| crystal | symmetry | case | theory | remark | result |
|---|---|---|---|---|---|
| PdSn2Zr6 | P31m | - | r2SCAN | - | density of states within about 0.4 eV of the Fermi level 0.890 states/eV per atom |
| Ru | - | Cu_Ru, +1.6% equibiaxial strain parallel to (0001), Cu doping level 2.78% | optB88-vdW | - | density of states within about 0.4 eV of the Fermi level 0.837 states/eV per atom |
| AgSc2Si2 | P4/mbm | Xe_i[0], periodic cell with 30 atoms | BLYP | - | density of states within about 0.4 eV of the Fermi level 0.427 states/eV per atom |
| TiVN | Cmmm | - | mBEEF | doubtful: it includes the strain energy of another functional's geometry | energy of mixing from Ti2N and V2N in the P42/mnm structure -0.763 meV/atom |
| (110) Mg5Zn surface | P4/mmm | 6.7 Å slab | PET-OMat-S (machine-learned potential) | - | surface energy 0.6 J/m² |
| AcNa2Se4Y | P2/m | - | r²SCAN0 | - | computed widest gap near the Fermi level 3.885 eV; computed gap between filled and empty levels 3.885 eV |
| LaIr6Sn4 | P-6m2 | neutral Sn vacancy (6-fold site), 33-atom cell, from the pure elements | PET-OMAD-S (machine-learned potential) | - | defect formation energy 3.0 eV |
| (001) AlCu5Ni6 surface | Immm | 5.3 Å slab | r2SCAN | - | work function 4.9 eV |